Simulation summary

Task: estimate the r2SCAN+rVV10 result for a bilayer of BiTeI (Te-Bi-I from the bottom) in AbC AbC stacking (atomic planes listed from the bottom, A/B/C for anions and a/b/c for cations) (remark: not checked against measurements).
Answer: electrostatic potential offset between vacuum plateaus (top minus bottom) -818.7 mV and electron transfer from the bottom layer to the top layer 1.56 ×10¹² cm⁻²

Task: estimate the HSE06-D3(BJ) on r2SCAN+rVV10 geometries result for a bilayer of GaSe-type GaInS2 (S-Ga-In-S from the bottom) on SnS2 in AbC CbbC stacking (sites lettered from the bottom, anions in capitals, strained to a common lattice) (remark: not checked against measurements).
Answer: electrostatic potential offset between vacuum plateaus (top minus bottom) -440.9 mV

Task: estimate the optB86b-vdW result for a bilayer of H-MoSTe (S-Mo-Te from the bottom) in AbA CbC stacking (atomic planes listed from the bottom, A/B/C for anions and a/b/c for cations) (remark: not checked against measurements; rough, as the gap is nearly or fully closed).
Answer: electrostatic potential offset between vacuum plateaus (top minus bottom) 2539.9 mV, interlayer shear frequency ω_S in the rigid-layer model 12.8 1/cm and ω_LBM (rigid layers) 27.5 1/cm

Task: estimate the optB86b-vdW result for single-layer GaSe covered by an antiparallel MgBr2 monolayer in the AbbA BaC arrangement (sites labeled bottom to top, uppercase for anions and lowercase for cations, strained to the same lattice parameter) (remark: not checked against measurements).
Answer: electrostatic potential offset between vacuum plateaus (top minus bottom) 105.1 mV, interlayer shear frequency ω_S in the rigid-layer model 13.1 1/cm and ω_LBM (rigid layers) 28.2 1/cm

Task: estimate the HSE06-D3(BJ) on r2SCAN+rVV10 geometries result for a vertically stacked bilayer of SnSSe over SnSe2 (SnSSe ordered S-Sn-Se from below) in AbC CbA stacking (sites labeled bottom to top, uppercase for anions and lowercase for cations, strained to the same lattice parameter) (remark: not checked against measurements).
Answer: electrostatic potential offset between vacuum plateaus (top minus bottom) 339.6 mV

Q: What does HSE06-D3(BJ) on r2SCAN+rVV10 geometries give for a bilayer of GaSe-type GaInS2 (S-In-Ga-S from the bottom) on HfSe2 in AbC AbbA stacking (sites labeled bottom to top, uppercase for anions and lowercase for cations, strained to the same lattice parameter) (remark: not checked against measurements)?
A: The electrostatic potential offset between vacuum plateaus (top minus bottom) is 391.2 mV.

Q: What does optB86b-vdW give for PtSSe (S-Pt-Se from the top) on HfS2 in the AbC BcA stacking (sites labeled bottom to top, uppercase for anions and lowercase for cations, strained to the same lattice parameter) (remark: not checked against measurements)?
A: The electrostatic potential offset between vacuum plateaus (top minus bottom) is -673.6 mV, the interlayer shear frequency ω_S in the rigid-layer model is 12.2 1/cm and the ω_LBM (rigid layers) is 28.5 1/cm.

Task: estimate the HSE06-D3(BJ) on r2SCAN+rVV10 geometries result for ZrSSe (S/Zr/Se, bottom to top) atop monolayer PtSe2, AbC CaB stacking (sites labeled bottom to top, uppercase for anions and lowercase for cations, strained to the same lattice parameter) (remark: not checked against measurements).
Answer: electrostatic potential offset between vacuum plateaus (top minus bottom) -117.8 mV

Task: estimate the HSE06-D3(BJ) on r2SCAN+rVV10 geometries result for a bilayer of boron phosphide on WSSe (S-W-Se from the bottom) in AbA Cb stacking (sites labeled bottom to top, uppercase for anions and lowercase for cations, strained to the same lattice parameter) (remark: not checked against measurements).
Answer: electrostatic potential offset between vacuum plateaus (top minus bottom) 885.5 mV

Task: estimate the HSE06-D3(BJ) on r2SCAN+rVV10 geometries result for a bilayer of BiTeBr (Te-Bi-Br from the bottom) in AbC CbA stacking (atomic planes listed from the bottom, A/B/C for anions and a/b/c for cations) (remark: not checked against measurements).
Answer: electrostatic potential offset between vacuum plateaus (top minus bottom) -1712.1 mV

Task: estimate the rev-vdW-DF2 result for a bilayer of WSSe (S-W-Se from the bottom) on WSSe (Se-W-S from the bottom) in AbA BcB stacking (under a vertical pressure of 4 GPa, sites lettered from the bottom, anions in capitals) (remark: not checked against measurements).
Answer: electrostatic potential offset between vacuum plateaus (top minus bottom) -127.4 mV, interlayer shear frequency ω_S in the rigid-layer model 25.3 1/cm, ω_LBM (rigid layers) 44.6 1/cm, energy splitting of the two highest occupied bands at K 140 meV and atom-averaged electrostatic potential of the upper layer minus that of the lower layer -126.4 mV

Task: estimate the HSE06-D3(BJ) on r2SCAN+rVV10 geometries result for a bilayer of GaSe-type Ga2SSe (S-Ga-Ga-Se from the bottom) in AbbA CaaC stacking (atomic planes listed from the bottom, A/B/C for anions and a/b/c for cations) (remark: not checked against measurements).
Answer: electrostatic potential offset between vacuum plateaus (top minus bottom) 430.1 mV

Task: estimate the optB86b-vdW result for a bilayer of GaSe-type GaInS2 (S-In-Ga-S from the bottom) on GaSe in AbbA CbbC stacking (sites labeled bottom to top, uppercase for anions and lowercase for cations, strained to the same lattice parameter) (remark: not checked against measurements).
Answer: electrostatic potential offset between vacuum plateaus (top minus bottom) 253.8 mV, interlayer shear frequency ω_S in the rigid-layer model 14.5 1/cm and ω_LBM (rigid layers) 25.7 1/cm

Q: What does HSE06-D3(BJ) on r2SCAN+rVV10 geometries give for a bilayer of ZrSSe (S-Zr-Se from the bottom) in AbC AcB stacking (atomic planes listed from the bottom, A/B/C for anions and a/b/c for cations) (remark: not checked against measurements)?
A: The electrostatic potential offset between vacuum plateaus (top minus bottom) is -81.6 mV.

Q: What does optB86b-vdW give for an antiparallel bilayer of GaSe-type AlSe on GaSe in AbbA BaaB stacking (sites labeled bottom to top, uppercase for anions and lowercase for cations, strained to the same lattice parameter) (remark: not checked against measurements)?
A: The electrostatic potential offset between vacuum plateaus (top minus bottom) is 30.0 mV, the interlayer shear frequency ω_S in the rigid-layer model is 13.5 1/cm and the ω_LBM (rigid layers) is 28.2 1/cm.